LAK on r2SCAN geometries predicts that an O atom (bonded to 2 In and 2 Zn; 3.72 Å from the defect) at interstitial H (charge +1; as a hydroxyl; nearest metals Ga at 2.4 Å, Zn at 2.5 Å, In at 2.9 Å, Zn at 2.9 Å and Zn at 3.0 Å) in low-density amorphous InGaZnO4 (5.24 g/cm³) (remark: such values missed their lab check; a learned potential made the glass; includes a lasting rearrangement of the glass) has an oxygen-17 quadrupolar coupling C_Q of 1.28 MHz.